crystal  symmetry  case  theory  remark  calculated direct band gap [eV]  experiment
4H-SiC  -  -  HSE12s  -  4.446  SiC (cubic, F-43m): smallest direct gap 6.0 eV (300 K)
Ag2CuAsTe4  I-4  +1% (110) biaxial strain  HISS  doubtful  0.571  -